| Crystal | Space group | Method | Reflectance at a wavelength of 450 nm [%] | Reflectance at a wavelength of 550 nm [%] | Reflectance at a wavelength of 633 nm [%] | Reflectance at a wavelength of 650 nm [%] |
|---|---|---|---|---|---|---|
| Pd6Au5Al | Immm, no. 71 | r²SCAN | 54 | 59 | 63 | 63 |
| Y3Ru2Pt | P4/mmm, no. 123 | r²SCAN | 43 | 45 | 57 | 58 |
| Mg3AgGa | C2/m, no. 12 | r²SCAN | 82 | 81 | 80 | 80 |
| V5Mo4Ni | P4/mmm | r²SCAN | 57 | 58 | 62 | 62 |
| MnNiZn2 | I4/mmm | r²SCAN | 52 | 53 | 51 | 52 |
| Ca3Ni2Cu2As4 | P-3m1, no. 164 | r²SCAN | 36 | 30 | 37 | 39 |
| BaSrBiO4 | I4mm, no. 107 | r²SCAN | 15 | 9 | 6 | 6 |
| La3Rh3Bi4 | I-43d, no. 220 | r2SCAN+rVV10 | 43 | 41 | 35 | 35 |
| ErPdTl | P-62m, no. 189 | r²SCAN | 41 | 56 | 52 | 51 |
| LaAu4Ga2Al | R-3m, no. 166 | r²SCAN | 59 | 63 | 64 | 65 |
| Zr3Cu2Zn9 | Immm, no. 71 | r²SCAN | 47 | 50 | 53 | 54 |
| Y2Rh9B6 | P6/mmm, no. 191 | r²SCAN | 40 | 47 | 52 | 53 |
| SrRh6Ga12 | R-3m, no. 166 | r²SCAN | 51 | 48 | 54 | 54 |
| Sc4Ni3Cu | P4/mmm, no. 123 | r²SCAN | 34 | 31 | 38 | 41 |
| Pd5AuIn2 | Pbam, no. 55 | r²SCAN | 58 | 66 | 68 | 68 |
| Nb4SiC3 | P63/mmc, no. 194 | r²SCAN | 55 | 55 | 57 | 57 |
| VRh4Pt | Cmmm | r²SCAN | 75 | 75 | 76 | 77 |
| Zr6ZnTe2 | P-62m, no. 189 | r²SCAN | 48 | 55 | 55 | 55 |
| CuPtCl5 | C2/c, no. 15 | r2SCAN+U+rVV10 | 24 | 28 | 27 | 27 |
| MgTiRhPd | F-43m, no. 216 | r²SCAN | 47 | 48 | 47 | 49 |
| ScZrFeCu | F-43m, no. 216 | r²SCAN | 41 | 46 | 55 | 56 |
| B2 YAg | - | r²SCAN | 35 | 39 | 51 | 54 |
| Hf6Cu7Zn16 | Fm-3m, no. 225 | r²SCAN | 57 | 54 | 58 | 58 |
| ScTa2Al4 | I4/mmm, no. 139 | r²SCAN | 51 | 51 | 48 | 48 |
| HfTiMn2 | P4/mmm | r²SCAN | 40 | 37 | 36 | 36 |
| TaPt12Al3 | P4/mmm | r²SCAN | 62 | 61 | 60 | 60 |
| CoNiRh4Ga2 | P4/mmm, no. 123 | r²SCAN | 59 | 59 | 58 | 58 |
| GeTeSe | P21/m, no. 11 | r2SCAN+rVV10 | 43 | 46 | 52 | 52 |
| PdInGa3 | P21/m, no. 11 | r²SCAN | 76 | 76 | 74 | 74 |
| Nb2MoTe6 | C2/m, no. 12 | r2SCAN+rVV10 | 41 | 42 | 41 | 40 |
| VSiAs | P4/nmm, no. 129 | r²SCAN | 54 | 52 | 51 | 51 |
| NbRuSi | Pnma, no. 62 | r²SCAN | 51 | 55 | 56 | 57 |